Crystal, Symmetry, System, Method, Remark, Surface energy per unit area [J/m2]
(010) C2GeSi2Sn surface, "Cm, monoclinic", slab thickness = 7.0 Å, GGA-PBE, -, 1.13
(11-20) hcp rhenium surface, -, slab thickness = 8.3 Å, PET-OMAD-S (machine-learned potential), -, 3.46
copper gallium disulfide (CuGaS2), "P3m1, trigonal", "(11-20) surface, slab thickness = 5.6 Å", LDA, doubtful: it includes the strain energy of another functional's geometry, 0.52
(110) CoNiSi2 surface, "Pmm2, orthorhombic", slab thickness = 4.4 Å, LDA, doubtful: it includes the strain energy of another functional's geometry, 1.66
(001) cristobalite-type germania surface, "P41212, tetragonal", slab thickness = 7.3 Å, GGA-PBE, -, 1.41
(010) CuLiNbZr surface, "Pmm2, orthorhombic", slab thickness = 19.5 Å, MACE-MPA-0 (machine-learned potential), -, 1.20
(11-20) Al4Li5 surface, "P-3m1, trigonal", slab thickness = 4.5 Å, GGA-PBE, -, 0.71
(100) CoPtSi2 surface, "Pmn21, orthorhombic", slab thickness = 5.1 Å, GGA-PBEsol, -, 2.12
In6PN5, P31m, "(10-10) surface, 5.5 Å film", MACE-MPA-0 (machine-learned potential), -, 1.18
(010) MoN2Ti3 surface, "Imm2, orthorhombic", slab thickness = 8.3 Å, r²SCAN, -, 2.00
(100) AlGa2P3 surface, "I-4m2, tetragonal", slab thickness = 5.8 Å, PET-OMAD-S (machine-learned potential), -, 0.97
(11-20) CdSSeZn surface, "P3m1, trigonal", slab thickness = 6.1 Å, GGA-PBE, -, 0.23
(001) Au3Cd2 surface, "C2/m, monoclinic", slab thickness = 4.7 Å, SevenNet-0 (machine-learned potential), -, 0.58
copper(II) oxide (CuO), "P42/mmc, tetragonal", "(101) surface, slab thickness = 10.1 Å", r²SCAN, doubtful: it includes the strain energy of another functional's geometry, 0.81
breithauptite (nickel antimonide), -, "(11-20) surface, slab thickness = 3.9 Å", PET-OMat-S (machine-learned potential), -, 0.75
(010) pyrite-type palladium diselenide surface, -, slab thickness = 12.5 Å, PET-OMAD-S (machine-learned potential), -, 0.31
MnS2, Pa-3, "(001) surface, 5.5 Å film", LDA, doubtful: it includes the strain energy of another functional's geometry, 1.03
(11-20) CuPt-ordered GaAs0.5Sb0.5 surface, "R3m, rhombohedral", slab thickness = 4.2 Å, LDA, doubtful: it includes the strain energy of another functional's geometry, 0.56
(110) AgAl2Co surface, "P4/mmm, tetragonal", slab thickness = 8.1 Å, PET-OMat-S (machine-learned potential), -, 1.33
(11-20) ordered Zr0.5Ti0.5N surface, "R-3m, rhombohedral", slab thickness = 6.3 Å, GGA-PBE, -, 2.56
(10-10) Al5InN6 surface, "P31m, trigonal", slab thickness = 9.6 Å, r²SCAN, doubtful: it includes the strain energy of another functional's geometry, 2.30
TiSiO4, Cmmm, "(100) surface, 12.6 Å film", GGA-PBE, -, 0.56
(11-20) Al3As2Sb surface, "P3m1, trigonal", slab thickness = 6.3 Å, GGA-PBE, -, 0.63
(010) Al2GaP3 surface, "Cc, monoclinic", slab thickness = 5.8 Å, SevenNet-l3i5+D3(BJ) (machine-learned potential), -, 1.14